Simulation summary

compound	symmetry	case	functional	remark	mh* (harmonic average over directions) [mₑ]
orthorhombic tridymite (silica)	#20	-	DFT (PBE)	doubtful	2.403
Li2N2S3O3	#5	+1% uniaxial strain along [100]	PBE+D3	doubtful	1.764